DFT results

When ordered In0.75Ga0.25Sb0.5As0.5 (space group P-4m2) is calculated with PET-OMAD-S (machine-learned potential), the Voigt–Reuss–Hill shear modulus is 23.18 GPa, the VRH-averaged elastic modulus E is 59.98 GPa, the elastic stiffness coefficient c11 is 84.23 GPa, the elastic stiffness coefficient c12 is 22.68 GPa, the elastic stiffness coefficient c13 is 38.48 GPa and the elastic stiffness coefficient c33 is 68.73 GPa.
We ran PBE on Heusler LuCu2In and found that its electronic density of states near the Fermi level (within about 0.2 eV) is 0.321 states/eV per atom and its Fermi velocity averaged over the Fermi surface is 7.319 10⁵ m/s.
When B2 CoGa (space group Pm-3m) (biaxial ε∥ = -4.5%, (001) plane) is calculated with r2SCAN, the theoretical density is 9.460 g/cm^3, the average nearest-neighbour interatomic distance is 2.456 Å, the shortest Co–neighbor distance in the first coordination shell is 2.456 Å, the first-shell Co bond distance (max.) is 2.456 Å and the perpendicular strain ε⊥ along the (001) normal is 7.657 %.
When TaVN2 (space group P-6m2) (biaxial ε∥ = -1.2%, (10-10) plane) is calculated with PBE, the cell parameter along the c axis is 5.478 Å, the theoretical density is 11.11 g/cm^3, the average nearest-neighbour interatomic distance is 2.117 Å, the shortest Ta–neighbor distance in the first coordination shell is 2.192 Å, the first-shell Ta bond distance (max.) is 2.204 Å and the perpendicular strain ε⊥ along the (10-10) normal is 0.638 %.
When SnCSi6 (space group P-42m) is calculated with rSCAN, the computed electronic band gap is 0.00 eV.
We ran PBE on NbMoN2 (space group P-3m1) (+2% equibiaxial strain in (10-10), other strain components zero) and found that its electronic density of states near the Fermi level (within about 0.2 eV) is 0.408 states/eV per atom and its Fermi velocity averaged over the Fermi surface is 5.810 10⁵ m/s.
When InGa5N6 (space group P3m1) is calculated with r2SCAN, the V/N is 12.1 Å^3/atom.
We ran PBE on Co2Ir2NiCu3 (space group P1) (biaxial ε∥ = +1.6%, (001) plane) and found that its V/N is 12.7 Å^3/atom.